Computed values

Task: estimate the ωB97M-V/SMD//B3LYP-D4 result for the first transition state in the aqueous cleavage of the Si-H bond of SiH2(SiH3)-H (a cluster model of silicon) by HF2⁻ (3 further explicit waters, etchant at 1 mol/L, associative path; at this point: Si-F forms and 2 H transfers).
Answer: WBI(Si–H_leaving) 0.93, IAO-derived charge of the silicon center 0.56 e, IAO partial charge of the leaving hydrogen atom -0.16 e and WBI of the forming Si–F bond 0.19

Q: What does ωB97M-V/SMD//B3LYP-D4 give for the first intermediate in the aqueous cleavage of the Si-H bond of SiH(SiH3)2-H (a cluster model of silicon) by OH⁻ (3 further explicit waters, etchant at 1 mol/L, associative path; at this point: adduct)?
A: The WBI(Si–H_leaving) is 0.90, the IAO-derived charge of the silicon center is 0.40 e, the IAO partial charge of the leaving hydrogen atom is -0.17 e and the Wiberg bond index (WBI) for the new Si-O bond is 0.35.